Nb5Ir7 (#25), neutral vacant niobium site (Va_Nb) (site 3 of 3), in the iridium-rich limit, using a cell of 24 atoms; GGA-PBEsol; defect formation energy 2.23 eV
Ti3VC3 (Cmcm), neutral C vacancy (site 1 of 2), 28-atom cell, from the pure elements; PET-OMat-S (machine-learned potential); defect formation energy 2.20 eV
Sc6Sn2N (Fm-3m), neutral Sc interstitial, 36-atom cell, from the pure elements; r²SCAN+SOC (remark: doubtful: it includes the strain energy of another functional's geometry); defect formation energy 4.30 eV
Ca4GeSe5 (#79), neutral germanium antisite on the calcium site (Ge_Ca), supercell size: 30 atoms, reference: pure elements; r²SCAN; defect formation energy 4.55 eV
Sr2ScSbO6 (C2/m), neutral O vacancy (4-fold site), 30-atom cell, from the pure elements; MACE-MPA-0+D3(BJ) (machine-learned potential); defect formation energy 4.71 eV
SrMoNiP2 (#119), neutral carbon in an interstitial position (C_i), supercell size: 25 atoms, reference: pure elements; GGA-PBEsol; defect formation energy 1.12 eV
Hf3CrAl2C2 (P3m1), neutral N interstitial, 32-atom cell, from the pure elements; r²SCAN+rVV10; defect formation energy -1.88 eV
Ti4N (#65), neutral vacant titanium site (Va_Ti) (15-fold site), in the titanium-rich limit, using a cell of 30 atoms; HSE (remark: doubtful: it includes the strain energy of another functional's geometry); defect formation energy 4.48 eV
MgMnAu14 (#123), neutral hydrogen in an interstitial position (H_i), supercell size: 32 atoms, reference: pure elements; r²SCAN+rVV10 (remark: doubtful: it includes the strain energy of another functional's geometry); defect formation energy 1.02 eV
MgPt2Al (#123), neutral vacant aluminum site (Va_Al), supercell size: 32 atoms, reference: pure elements; GGA-PBEsol; defect formation energy 2.05 eV
MgLa2Cu3Zn4 (#115), neutral vacant copper site (Va_Cu) (8-fold site), supercell size: 30 atoms, reference: pure elements; MACE-MPA-0 (machine-learned potential); defect formation energy 0.85 eV
Mg2CdZnO4 (#123), neutral vacant magnesium site (Va_Mg) (site 1 of 2), supercell size: 32 atoms, reference: pure elements; SevenNet-l3i5 (machine-learned potential); defect formation energy 6.48 eV
RuCu8Al3 (#156), neutral vacant aluminum site (Va_Al) (next to 5 Cu and 3 Ru), supercell size: 48 atoms, reference: pure elements; r²SCAN+SOC (remark: doubtful: it includes the strain energy of another functional's geometry); defect formation energy 2.21 eV
CsMg2Zn2As3 (Pmmm), neutral He interstitial, 32-atom cell, from the pure elements; HSE (remark: doubtful: it includes the strain energy of another functional's geometry); defect formation energy 0.66 eV
Na2FeSe2 (#72), neutral vacant sodium site (Va_Na), supercell size: 30 atoms, reference: pure elements; r²SCAN (remark: not the ground state); defect formation energy 2.07 eV
Lu4Zr3O12 (P-1), neutral Zr vacancy (site 1 of 2), 38-atom cell, from the pure elements; r²SCAN (remark: doubtful: two programs disagree under PBEsol); defect formation energy 16.75 eV
Ti3GeO8 (P-4m2), neutral O interstitial, 48-atom cell, from the pure elements; HSE (remark: doubtful: it includes the strain energy of another functional's geometry); defect formation energy 1.61 eV
In4Ga2As3Sb3 (Pm), neutral Ga-on-Sb antisite (next to 4 In), 24-atom cell, from the pure elements; GGA-PBEsol; defect formation energy 0.86 eV
Cd7HgS7Se (#160), neutral selenium antisite on the sulfur site (Se_S) (site 6 of 7), supercell size: 48 atoms, reference: pure elements; r²SCAN; defect formation energy 0.15 eV
Au7Sb3 (#2), neutral vacant antimony site (Va_Sb) (8-fold site), in the gold-rich limit, using a cell of 30 atoms; SevenNet-l3i5 (machine-learned potential); defect formation energy 0.71 eV
HfTa2Nb2C5 (#12), neutral carbon interstitial (C_i), supercell size: 30 atoms, reference: pure elements; GGA-PBEsol; defect formation energy 4.82 eV
MgPbSSe (#10), neutral magnesium antisite on the lead site (Mg_Pb) (next to 2 S and 4 Se), supercell size: 32 atoms, reference: pure elements; PET-OMat-S (machine-learned potential); defect formation energy -1.37 eV
Sn5Ge8C (#8), neutral germanium antisite on the tin site (Ge_Sn) (site 1 of 5), supercell size: 42 atoms, reference: pure elements; PET-MAD-S 1.6 (machine-learned potential); defect formation energy 0.94 eV
PbCdSnS3 (#156), neutral cadmium antisite on the tin site (Cd_Sn), supercell size: 24 atoms, reference: pure elements; SCAN (remark: doubtful: it includes the strain energy of another functional's geometry); defect formation energy -0.52 eV